Computed values

Within r2SCAN, orthorhombic La2FeCo2 (Immm, #71) is found to have a plasma frequency of 2.60 eV, a rms Fermi velocity of 2.58 ×10⁵ m/s, a resistivity times mean free path of 20.1 ×10⁻¹⁶ Ω m², a lowest plasma frequency of 2.17 eV, a highest plasma frequency of 3.16 eV and a resistivity times mean free path along best axis of 13.7 ×10⁻¹⁶ Ω m².
Within r2SCAN, orthorhombic Sr6MgZn2 (Immm, #71) is found to have a plasma frequency of 1.86 eV, a rms Fermi velocity of 2.60 ×10⁵ m/s, a resistivity times mean free path of 40.5 ×10⁻¹⁶ Ω m², a lowest plasma frequency of 1.60 eV, a highest plasma frequency of 2.11 eV and a resistivity times mean free path along best axis of 32.9 ×10⁻¹⁶ Ω m².
Ti3InN (Pm-3m) was studied in r2SCAN, where its plasma frequency equals 1.00 eV, its rms Fermi velocity equals 1.27 ×10⁵ m/s and its resistivity times mean free path equals 67.7 ×10⁻¹⁶ Ω m².
Ta2WMo3 (Cmmm) was studied in r2SCAN, where its plasma frequency equals 7.18 eV, its rms Fermi velocity equals 8.40 ×10⁵ m/s, its resistivity times mean free path equals 8.39 ×10⁻¹⁶ Ω m², its lowest plasma frequency equals 6.89 eV, its highest plasma frequency equals 7.47 eV and its resistivity times mean free path along best axis equals 7.85 ×10⁻¹⁶ Ω m².
Within r2SCAN, monoclinic AgMg5Se6 (C2/m, #12) is found to have a plasma frequency of 1.68 eV, a rms Fermi velocity of 2.19 ×10⁵ m/s, a resistivity times mean free path of 43.3 ×10⁻¹⁶ Ω m², a lowest plasma frequency of 1.12 eV, a highest plasma frequency of 2.18 eV and a resistivity times mean free path along best axis of 30.3 ×10⁻¹⁶ Ω m².
Sc2Ni3Al9 (C2/c) was studied in r2SCAN, where its plasma frequency equals 1.73 eV, its rms Fermi velocity equals 2.01 ×10⁵ m/s, its resistivity times mean free path equals 35.8 ×10⁻¹⁶ Ω m², its lowest plasma frequency equals 1.56 eV, its highest plasma frequency equals 1.89 eV and its resistivity times mean free path along best axis equals 30.3 ×10⁻¹⁶ Ω m².
Within r2SCAN, orthorhombic Mg5Pd6P (Cmmm, #65) is found to have a plasma frequency of 4.93 eV, a rms Fermi velocity of 6.23 ×10⁵ m/s, a resistivity times mean free path of 13.4 ×10⁻¹⁶ Ω m², a lowest plasma frequency of 4.65 eV, a highest plasma frequency of 5.11 eV and a resistivity times mean free path along best axis of 12.4 ×10⁻¹⁶ Ω m².
orthorhombic Nb5B2S2 (Cmce, #64) was studied in r2SCAN, where its plasma frequency equals 3.41 eV, its rms Fermi velocity equals 3.57 ×10⁵ m/s, its resistivity times mean free path equals 17.0 ×10⁻¹⁶ Ω m², its lowest plasma frequency equals 2.51 eV, its highest plasma frequency equals 4.03 eV and its resistivity times mean free path along best axis equals 12.8 ×10⁻¹⁶ Ω m².
Within r2SCAN, tetragonal WFe2Ir (P4/mmm, #123) is found to have a plasma frequency of 5.35 eV, a rms Fermi velocity of 5.08 ×10⁵ m/s, a resistivity times mean free path of 9.63 ×10⁻¹⁶ Ω m², a lowest plasma frequency of 5.16 eV, a highest plasma frequency of 5.72 eV and a resistivity times mean free path along best axis of 8.05 ×10⁻¹⁶ Ω m².
Within r2SCAN, orthorhombic Sr6Au2P (Pnnm, #58) is found to have a plasma frequency of 1.96 eV, a rms Fermi velocity of 3.21 ×10⁵ m/s, a resistivity times mean free path of 44.0 ×10⁻¹⁶ Ω m², a lowest plasma frequency of 1.74 eV, a highest plasma frequency of 2.27 eV and a resistivity times mean free path along best axis of 34.1 ×10⁻¹⁶ Ω m².
monoclinic Gd2Re3B6 (C2/c, #15) was studied in r2SCAN, where its plasma frequency equals 2.22 eV, its rms Fermi velocity equals 2.51 ×10⁵ m/s, its resistivity times mean free path equals 27.3 ×10⁻¹⁶ Ω m², its lowest plasma frequency equals 1.90 eV, its highest plasma frequency equals 2.66 eV and its resistivity times mean free path along best axis equals 20.3 ×10⁻¹⁶ Ω m².
tetragonal V7Os (I4/mmm, #139) was studied in r2SCAN, where its plasma frequency equals 5.05 eV, its rms Fermi velocity equals 3.54 ×10⁵ m/s, its resistivity times mean free path equals 7.18 ×10⁻¹⁶ Ω m², its lowest plasma frequency equals 3.74 eV, its highest plasma frequency equals 5.59 eV and its resistivity times mean free path along best axis equals 5.85 ×10⁻¹⁶ Ω m².
Within r2SCAN, Ba2Mg6AgGa (R-3m) is found to have a plasma frequency of 2.70 eV, a rms Fermi velocity of 4.08 ×10⁵ m/s, a resistivity times mean free path of 28.6 ×10⁻¹⁶ Ω m², a lowest plasma frequency of 2.01 eV, a highest plasma frequency of 2.98 eV and a resistivity times mean free path along best axis of 23.9 ×10⁻¹⁶ Ω m².
Within r2SCAN, CaIr3Si7 (R-3c) is found to have a plasma frequency of 2.50 eV, a rms Fermi velocity of 3.82 ×10⁵ m/s, a resistivity times mean free path of 31.9 ×10⁻¹⁶ Ω m², a lowest plasma frequency of 1.98 eV, a highest plasma frequency of 2.73 eV and a resistivity times mean free path along best axis of 26.8 ×10⁻¹⁶ Ω m².
Within r2SCAN, tetragonal Mg2RhIn (P4/mmm, #123) is found to have a plasma frequency of 6.64 eV, a rms Fermi velocity of 10.0 ×10⁵ m/s, a resistivity times mean free path of 11.7 ×10⁻¹⁶ Ω m², a lowest plasma frequency of 6.18 eV, a highest plasma frequency of 7.47 eV and a resistivity times mean free path along best axis of 9.23 ×10⁻¹⁶ Ω m².
Within r2SCAN, orthorhombic Mg2MnRhAs2 (Ibam, #72) is found to have a plasma frequency of 1.70 eV, a rms Fermi velocity of 1.84 ×10⁵ m/s, a resistivity times mean free path of 34.0 ×10⁻¹⁶ Ω m², a lowest plasma frequency of 1.53 eV, a highest plasma frequency of 1.84 eV and a resistivity times mean free path along best axis of 29.8 ×10⁻¹⁶ Ω m².
Within r2SCAN+rVV10, rhombohedral La8Ge3AsTe4 (R-3m, #166) is found to have a plasma frequency of 2.34 eV, a rms Fermi velocity of 5.70 ×10⁵ m/s, a resistivity times mean free path of 51.6 ×10⁻¹⁶ Ω m², a lowest plasma frequency of 2.26 eV, a highest plasma frequency of 2.37 eV and a resistivity times mean free path along best axis of 50.4 ×10⁻¹⁶ Ω m².
Within r2SCAN, tetragonal MgPt7Sb2 (I4/mmm, #139) is found to have a plasma frequency of 5.35 eV, a rms Fermi velocity of 6.68 ×10⁵ m/s, a resistivity times mean free path of 12.2 ×10⁻¹⁶ Ω m², a lowest plasma frequency of 5.25 eV, a highest plasma frequency of 5.55 eV and a resistivity times mean free path along best axis of 11.3 ×10⁻¹⁶ Ω m².
Within r2SCAN, tetragonal ZnGaAl2 (P4/mmm, #123) is found to have a plasma frequency of 11.87 eV, a rms Fermi velocity of 16.0 ×10⁵ m/s, a resistivity times mean free path of 5.85 ×10⁻¹⁶ Ω m², a lowest plasma frequency of 11.74 eV, a highest plasma frequency of 12.12 eV and a resistivity times mean free path along best axis of 5.60 ×10⁻¹⁶ Ω m².
rhombohedral Y2SnAs (R-3m, #166) was studied in r2SCAN+rVV10, where its plasma frequency equals 3.80 eV, its rms Fermi velocity equals 6.86 ×10⁵ m/s, its resistivity times mean free path equals 23.7 ×10⁻¹⁶ Ω m², its lowest plasma frequency equals 1.99 eV, its highest plasma frequency equals 4.43 eV and its resistivity times mean free path along best axis equals 17.5 ×10⁻¹⁶ Ω m².
Within r2SCAN, SrRhCu3 (Cmcm) is found to have a plasma frequency of 3.53 eV, a rms Fermi velocity of 4.30 ×10⁵ m/s, a resistivity times mean free path of 18.5 ×10⁻¹⁶ Ω m², a lowest plasma frequency of 2.89 eV, a highest plasma frequency of 4.39 eV and a resistivity times mean free path along best axis of 12.1 ×10⁻¹⁶ Ω m².
orthorhombic LaPtIn (Pnma, #62) was studied in r2SCAN, where its plasma frequency equals 2.96 eV, its rms Fermi velocity equals 3.93 ×10⁵ m/s, its resistivity times mean free path equals 24.0 ×10⁻¹⁶ Ω m², its lowest plasma frequency equals 2.34 eV, its highest plasma frequency equals 3.39 eV and its resistivity times mean free path along best axis equals 18.8 ×10⁻¹⁶ Ω m².
rhombohedral HfZr2NbZn8 (R3m, #160) was studied in r2SCAN, where its plasma frequency equals 2.93 eV, its rms Fermi velocity equals 3.61 ×10⁵ m/s, its resistivity times mean free path equals 21.8 ×10⁻¹⁶ Ω m², its lowest plasma frequency equals 1.96 eV, its highest plasma frequency equals 3.32 eV and its resistivity times mean free path along best axis equals 17.1 ×10⁻¹⁶ Ω m².
Within r2SCAN, orthorhombic TiPd3Al (Cmcm, #63) is found to have a plasma frequency of 4.13 eV, a rms Fermi velocity of 4.20 ×10⁵ m/s, a resistivity times mean free path of 13.2 ×10⁻¹⁶ Ω m², a lowest plasma frequency of 1.97 eV, a highest plasma frequency of 4.94 eV and a resistivity times mean free path along best axis of 9.44 ×10⁻¹⁶ Ω m².